According to PBEsol, Ca2YSbO6 [Fm-3m] has a mean atomic volume of 13.9 Å3/atom.